First-principles data

cubic TlAt (No. 225), neutral At vacancy (VAt), 32-atom simulation cell, Tl-rich chemical potentials; HSE06 hybrid DFT (remark: doubtful: it includes the strain energy of another functional's geometry); formation energy E$_f$ 1.2 eV
hexagonal Co$_5$Fe (No. 189); r2SCAN meta-GGA; mean density of states in a window of roughly ±0.4 eV centred on E$_F$ 0.961 states/eV per atom; electron spin polarization in an energy window around E$_F$ -72.51 %; maximum local spin moment 2.778 Bohr magnetons
ZrMnSrN$_3$, (110)-cut slab, thickness t ≈ 9 Å (ordered-cell indices), Ba substitution at the outermost Sr sites; HSE06 hybrid DFT (remark: doubtful); electron affinity 1.9 eV
monoclinic ScSbS$_3$ (No. 11); r2SCAN+D3(BJ); mean atomic volume 23 Å³ per atom
orthorhombic Au$_2$Y$_2$Mg$_3$ (No. 65); rev-vdW-DF2; mean atomic volume 24 Å³ per atom
AlNb$_2$C MAX phase, substitutional Ca on the Nb site (CaNb), 25% Ca substitution; PBEsol+SOC; mean density of states in a window of roughly ±0.4 eV centred on E$_F$ 0.550 states/eV per atom
ScTiCu4GaAl (P4/mmm), Pb substituting for Al, 1 in 4; AM05; mean density of states in a window of roughly ±0.4 eV centred on E$_F$ 0.334 states/eV per atom
monoclinic Ti$_2$ScKO$_6$ (No. 15), (001) facet, 11.7 Å thick film; DFT (PBEsol); theoretical lowest direct band-gap energy E$_{dir}$ 3.559 eV
rock-salt ScSe (Fm-3m), Pd substituting for Sc, 1 in 16; r2SCAN meta-GGA; unit-cell parameter a 5.484 Å; average bond length at the dopant site (6 nearest neighbors) 2.630 Å; relative change in volume per atom 1.250 %
marrite (PbAgAsS$_3$), (001) facet, 3.6 Å thick film; TASK; electron affinity 2.8 eV
tetragonal CoRh$_2$Cr (No. 139), neutral interstitial C atom (C$_{i}$), 32-atom host supercell, chemical potentials taken from the elemental phases; SevenNet-0 (machine-learned potential); formation energy E$_f$ 0.2 eV
monoclinic Al$_4$In$_4$As$_5$Sb$_3$ (No. 8), neutral Sb-on-In antisite defect (SbIn) (site 3 of 4), supercell of 32 atoms; DFT (PBEsol) (remark: doubtful: it relaxed to a cell whose proportions differ from the given one's by over 8%); theoretical HOMO-LUMO gap 0.000 eV